At the r²SCAN+U level, the (10-10) surface plane of BaCoO2 [P3_121, #152] (half a layer of CoO termination above CoO and, on the other side, half a layer of CoO termination above Ba) shows a mean surface energy of 0.98 J/m², an empty surface states below conduction bottom of 0.64 eV and a mean tensile surface stress averaged over directions of -0.2 N/m.